Computed values

r2SCAN+rVV10 gives Rb₂OsCl₄F₂ [I4/mmm] a modulus of the Os atomic spin moment with SO coupling of 0.92 Bohr magnetons. r2SCAN+rVV10 predicts that Ta4NbSe10 [R3m] has a modulus of the Ta atomic spin moment with SO coupling of 0.35 Bohr magnetons, a modulus of the Nb atomic spin moment with SO coupling of 0.56 Bohr magnetons and a spin contribution to the total magnetic moment with SOC of 3.64 μB per formula unit. r2SCAN+U predicts that the bismuth nickel fluoride BiNiF₅ [C2/c] has a modulus of the Ni atomic spin moment with SO coupling of 1.74 Bohr magnetons. r2SCAN+U gives the calcium copper tungsten oxide CaCuW₂O₈ [P-1] a modulus of the Cu atomic spin moment with SO coupling of 0.70 Bohr magnetons. r2SCAN meta-GGA gives ScCoIrSn [F-43m] a modulus of the Co atomic spin moment with SO coupling of 1.56 Bohr magnetons. r2SCAN meta-GGA gives the scandium ruthenium rhodium antimonide ScRuRhSb [F-43m] a modulus of the Ru atomic spin moment with SO coupling of 0.61 Bohr magnetons, a modulus of the Rh atomic spin moment with SO coupling of 0.46 Bohr magnetons and a spin contribution to the total magnetic moment with SOC of 1.00 μB per formula unit. r2SCAN+rVV10 gives the lead palladium neptunium selenide PbPdNpSe₃ [P2₁/m] a modulus of the Np atomic spin moment with SO coupling of 3.19 Bohr magnetons. r2SCAN+U+rVV10 gives the potassium manganese tin chloride K₃Mn₂SnCl₉ [P-3m1] a modulus of the Mn atomic spin moment with SO coupling of 4.42 Bohr magnetons.